ordered SnGeTe2.25S0.75 (space group P1) (-4.5% [100] uniaxial strain, lateral dimensions fixed) was studied in rVV10, where its average nearest-neighbor distance ⟨d_NN⟩ equals 2.565 angstrom, its shortest center-to-vertex distance in the S coordination polyhedron equals 2.268 angstrom and its first-shell S bond distance (max.) equals 2.289 angstrom.

Within DFT-PBEsol, a two-dimensional (2D) nanosheet of Hf2VS6 is found to have an average nearest-neighbor distance ⟨d_NN⟩ of 2.443 angstrom, a distance between the outermost atomic planes of 2.986 angstrom, a lattice constant a of 3.475 angstrom, a b-axis length of 18.05 angstrom and an average nearest-neighbor distance at the 6-coordinate V site of 2.394 angstrom.

tin dioxide (space group P42/nmc) (fixed ZrO2 cell) was studied in DFT-PBEsol, where its average nearest-neighbor distance ⟨d_NN⟩ equals 2.050 angstrom and its average nearest-neighbor distance at the 4-coordinate Sn site equals 2.050 angstrom.

Within DFT (LDA), Ni2GeSi (space group Pmc21) (+3% biaxial strain in the (001) plane, other dimensions held) is found to have an average nearest-neighbor distance ⟨d_NN⟩ of 2.297 angstrom, a shortest center-to-vertex distance in the Ni coordination polyhedron of 2.273 angstrom and a first-shell Ni bond distance (max.) of 2.832 angstrom.

A two-dimensional (2D) nanosheet of magnesium chloride was studied in DFT-PBEsol, where its average nearest-neighbor distance ⟨d_NN⟩ equals 2.498 angstrom, its distance between the outermost atomic planes equals 2.744 angstrom, its lattice constant a equals 3.616 angstrom and its average nearest-neighbor distance at the 6-coordinate Mg site equals 2.498 angstrom.

Within DFT-PBE, a two-dimensional (2D) nanosheet of PbPS3 (fixed SnPS3 cell) is found to have an average nearest-neighbor distance ⟨d_NN⟩ of 2.238 angstrom, a distance between the outermost atomic planes of 3.430 angstrom and an average nearest-neighbor distance at the 6-coordinate Pb site of 3.022 angstrom.

Mn3Ag2Cu5 (space group P4/mmm) (on the lattice of Mn3Ag2Zn5) was studied in DFT-PBEsol, where its average nearest-neighbor distance ⟨d_NN⟩ equals 2.634 angstrom and its average nearest-neighbor distance at the 12-coordinate Cu site equals 2.691 angstrom.

AuGaO2 (space group P63/mmc) (on the lattice of AuAlO2) was studied in DFT-PBEsol, where its average nearest-neighbor distance ⟨d_NN⟩ equals 1.973 angstrom and its average nearest-neighbor distance at the 6-coordinate Ga site equals 1.951 angstrom.

Li2HgGeO4 (space group C2221) (+3% [010] uniaxial strain, lateral dimensions fixed) was studied in DFT-PBEsol, where its average nearest-neighbor distance ⟨d_NN⟩ equals 1.882 angstrom, its shortest center-to-vertex distance in the Hg coordination polyhedron equals 2.218 angstrom and its first-shell Hg bond distance (max.) equals 2.299 angstrom.

Within DFT (r2SCAN), RuCuAl2 (space group Cmme) (+2.4% [100] uniaxial strain, lateral dimensions fixed) is found to have an average nearest-neighbor distance ⟨d_NN⟩ of 2.551 angstrom, a shortest center-to-vertex distance in the Cu coordination polyhedron of 2.556 angstrom and a first-shell Cu bond distance (max.) of 2.897 angstrom.

Within DFT-PBE, InGa3O6 (space group R3) (+2.4% uniaxial strain along [0001], other dimensions held) is found to have an average nearest-neighbor distance ⟨d_NN⟩ of 1.984 angstrom, a shortest center-to-vertex distance in the In coordination polyhedron of 2.126 angstrom and a first-shell In bond distance (max.) of 2.295 angstrom.

Within DFT (r2SCAN), HfRu3 (space group Pm-3m) is found to have an average nearest-neighbor distance ⟨d_NN⟩ of 2.773 angstrom, a lattice constant a of 3.922 angstrom and an average nearest-neighbor distance at the 12-coordinate Ru site of 2.773 angstrom.

Within DFT (r2SCAN), KLaNb2O6 (space group P4/mmm) (under +1.8% shear between [001] and [100]) is found to have an average nearest-neighbor distance ⟨d_NN⟩ of 2.168 angstrom, a shortest center-to-vertex distance in the Nb coordination polyhedron of 1.986 angstrom and a first-shell Nb bond distance (max.) of 2.032 angstrom.

Within DFT-PBE, 3C-silicon carbide (ε_biax = +3% in the (111) plane, all other strains zero) is found to have an average nearest-neighbor distance ⟨d_NN⟩ of 1.907 angstrom, a shortest center-to-vertex distance in the C coordination polyhedron of 1.907 angstrom and a first-shell C bond distance (max.) of 1.943 angstrom.

Within DFT-PBEsol, LaY2LuO6 (space group Pm) (under +4.5% shear between [001] and [010]) is found to have an average nearest-neighbor distance ⟨d_NN⟩ of 2.246 angstrom, a shortest center-to-vertex distance in the La coordination polyhedron of 2.295 angstrom and a first-shell La bond distance (max.) of 2.748 angstrom.

Within DFT-PBE, a two-dimensional (2D) nanosheet of mercurous tungstate is found to have an average nearest-neighbor distance ⟨d_NN⟩ of 1.929 angstrom, a distance between the outermost atomic planes of 4.458 angstrom, a lattice constant a of 4.943 angstrom, a b-axis length of 7.614 angstrom and an average nearest-neighbor distance at the 4-coordinate W site of 1.857 angstrom.

Mn3Pt3SbP2 (space group P-6) (fixed Mn3Ni3SbP2 cell) was studied in DFT-PBE, where its average nearest-neighbor distance ⟨d_NN⟩ equals 2.321 angstrom and its average nearest-neighbor distance at the 12-coordinate Pt site equals 2.621 angstrom.

BiGa2N3 (space group Cm) (on the lattice of InGa2N3) was studied in DFT-PBEsol, where its average nearest-neighbor distance ⟨d_NN⟩ equals 1.949 angstrom and its average nearest-neighbor distance at the 4-coordinate Bi site equals 2.263 angstrom.

D022 niobium trialuminide (under +0.75% shear between [110] and [001]) was studied in DFT-PBEsol, where its average nearest-neighbor distance ⟨d_NN⟩ equals 2.702 angstrom, its shortest center-to-vertex distance in the Al coordination polyhedron equals 2.701 angstrom and its first-shell Al bond distance (max.) equals 2.879 angstrom.

IrMoNi2Si4 (space group Pm) (on the lattice of IrCoNi2Si4) was studied in DFT-PBEsol, where its average nearest-neighbor distance ⟨d_NN⟩ equals 2.309 angstrom and its average nearest-neighbor distance at the 10-coordinate Mo site equals 2.542 angstrom.

ordered Ta0.75Nb0.25C (space group Pm-3m) (ε_biax = +2.4% in the (001) plane, all other strains zero) was studied in DFT-PBE, where its average nearest-neighbor distance ⟨d_NN⟩ equals 2.239 angstrom, its shortest center-to-vertex distance in the Ta coordination polyhedron equals 2.239 angstrom and its first-shell Ta bond distance (max.) equals 2.293 angstrom.

Within DFT-PBE, a two-dimensional (2D) nanosheet of WMo2ReS8 (biaxially strained in plane by -1.2%) is found to have an average nearest-neighbor distance ⟨d_NN⟩ of 2.394 angstrom, a distance between the outermost atomic planes of 3.208 angstrom, a shortest center-to-vertex distance in the Mo coordination polyhedron of 2.390 angstrom and a first-shell Mo bond distance (max.) of 2.457 angstrom.

cesium fluoride (space group Fm-3m) (fixed TlF cell) was studied in r2SCAN+rVV10, where its average nearest-neighbor distance ⟨d_NN⟩ equals 2.756 angstrom and its average nearest-neighbor distance at the 6-coordinate Cs site equals 2.756 angstrom.

Within DFT-PBEsol, NbTaC2 (space group R-3m) (on the lattice of HfTaC2) is found to have an average nearest-neighbor distance ⟨d_NN⟩ of 2.254 angstrom and an average nearest-neighbor distance at the 6-coordinate Nb site of 2.265 angstrom.

Within DFT (r2SCAN), Ta3Si5 (space group Pmmm) (on the lattice of Ta3As5) is found to have an average nearest-neighbor distance ⟨d_NN⟩ of 2.692 angstrom and an average first-shell bond length around the Si site of 2.972 angstrom.

Within DFT-PBE, a two-dimensional (2D) nanosheet of ordered SbTa0.5Nb0.5S4 (biaxially strained in plane by -1%) is found to have an average nearest-neighbor distance ⟨d_NN⟩ of 2.494 angstrom, a distance between the outermost atomic planes of 2.930 angstrom, a shortest center-to-vertex distance in the Ta coordination polyhedron of 2.442 angstrom and a first-shell Ta bond distance (max.) of 2.493 angstrom.

Within DFT (LDA), RbLi2CaSe4 (space group I4mm) (fixed RbLi2BaSe4 cell) is found to have an average nearest-neighbor distance ⟨d_NN⟩ of 2.793 angstrom and an average nearest-neighbor distance at the 12-coordinate Ca site of 3.248 angstrom.

Within DFT-PBE, ScLuO3 (space group P3m1) (ε_biax = +3.6% in the (0001) plane, all other strains zero) is found to have an average nearest-neighbor distance ⟨d_NN⟩ of 2.191 angstrom, a shortest center-to-vertex distance in the Sc coordination polyhedron of 2.090 angstrom and a first-shell Sc bond distance (max.) of 2.120 angstrom.

Within DFT-PBE, CuIn2Al3O8 (space group Cm) (ε_biax = +1.6% in the (001) plane, all other strains zero) is found to have an average nearest-neighbor distance ⟨d_NN⟩ of 1.920 angstrom, a shortest center-to-vertex distance in the Al coordination polyhedron of 1.805 angstrom and a first-shell Al bond distance (max.) of 2.018 angstrom.

Within DFT-PBEsol, TaPbSe2 (space group P-6m2) (-3% [11-20] uniaxial strain, lateral dimensions fixed) is found to have an average nearest-neighbor distance ⟨d_NN⟩ of 2.670 angstrom, a shortest center-to-vertex distance in the Pb coordination polyhedron of 2.999 angstrom and a first-shell Pb bond distance (max.) of 2.999 angstrom.

CdInGaO4 (space group R3m) (fixed CdInAlO4 cell) was studied in DFT-PBEsol, where its average nearest-neighbor distance ⟨d_NN⟩ equals 2.014 angstrom and its average nearest-neighbor distance at the 5-coordinate Ga site equals 1.924 angstrom.

chromium nitride (space group P63/mmc) (fixed MoN cell) was studied in DFT-PBEsol, where its average nearest-neighbor distance ⟨d_NN⟩ equals 2.156 angstrom and its average nearest-neighbor distance at the 6-coordinate Cr site equals 2.156 angstrom.